First-principles data

At the PET-MAD-S 1.6 (machine-learned potential) level, monoclinic ordered BaMgAuSi0.5Ge1.5 (C2) shows a formation energy of -0.59 eV per atom.
At the r2SCAN meta-GGA level, Te substituting for Se (site 1 of 3) in rhombohedral Zn7S4Se3 (R3m) (substituted fraction x = 1/9) shows a lattice constant a of 3.907 Å, a lattice constant c of 67.23 Å, a mean distance from the doped site to its 4 nearest neighbours of 2.569 Å and a change in volume per atom of 1.220 %.
At the DFT (PBEsol) level, Au substituting for Pd in cubic Ba4Pd3 (I-43d) (substituted fraction x = 1/12) shows a density of states within about 0.4 eV of the Fermi level of 0.555 states/eV per atom.
According to DFT (PBEsol), tetragonal V4Co5 (I4/mmm) has a volume of 11.1 Å³ per atom.
According to DFT-LDA, YCuP (I41md) has a density of states within about 0.2 eV of the Fermi level of 0.446 states/eV per atom.
At the DFT (PBEsol) level, neutral Y on the Co site in monoclinic Y3Fe2Co6Ni (C2/m) (supercell of 36 atoms) (remark: doubtful: it relaxed to a cell whose proportions differ from the given one's by over 8%) shows a density of states within about 0.4 eV of the Fermi level of 1.246 states/eV per atom, a spin polarisation near the Fermi level of -25.51 %, a net spin moment of the cell of 20.23 μB and a largest spin moment on one atom of 2.031 μB.
According to HSE06 hybrid DFT, the monoclinic CuCdGaS3 (010) surface (Cm) (7.7-Å-thick slab) has a computed band gap of 2.43 eV.
At the HSE06 hybrid DFT level, the (11-20) surface of ZrNiGe (P63mc) (6.1 Å film) shows a density of states within about 0.2 eV of the Fermi level of 0.558 states/eV per atom.
At the MACE-MPA-0 (machine-learned potential) level, orthorhombic KNa3OBr2 (Immm) shows a volume of 25.7 Å³ per atom.
According to r2SCAN meta-GGA, the tetragonal ordered CoGa0.8Al0.2 (110) surface (P4/mmm) (8.0-Å-thick slab) has a density of states within about 0.2 eV of the Fermi level of 0.625 states/eV per atom.
At the DFT (PBEsol) level, the (110) surface of SrCuMnSe3 (Cmcm) (11.2 Å film) shows a density of states within about 0.2 eV of the Fermi level of 0.320 states/eV per atom, a spin polarisation near the Fermi level of 98.51 % and a largest spin moment on one atom of 3.973 μB.
At the HSE06 hybrid DFT level, orthorhombic K2TiF5 (Immm) shows a largest spin moment on one atom of 0.785 μB.
According to r2SCAN+D3(BJ), CaSb2F12 (P-1) has a formation energy of -2.86 eV per atom.
At the HSE06 hybrid DFT level, the (100) surface of TiNb4 (C2/m) (13.4 Å film) shows a computed band gap of 0.00 eV.
At the DFT (PBEsol) level, the neutral Lu vacancy (site 1 of 2) in rhombohedral Lu2ScAlO6 (R3) (supercell of 40 atoms) shows a net spin moment of the cell of 3 μB and a largest spin moment on one atom of 0.257 μB.
At the HSE06 hybrid DFT level, Na3SbCo2O6 (C2/m) (remark: doubtful: the result may owe much to the strain of another method's geometry) shows a computed band gap of 3.20 eV.